Formula	Space group	System	Method	Result
monoclinic CrSeS	P21/m	-	r²SCAN+rVV10	layer thickness d (between outermost atomic centres) 2.88 Å; bulk interlayer spacing 5.50 Å; minimum interatomic separation between neighbouring layers 3.37 Å
orthorhombic InLaSrO4	Pca21	La vacancy (V_La)	r²SCAN with HSE06 band edges	luminescence band width at 300 K for capture of an electron by the defect with charge -2 0.66 eV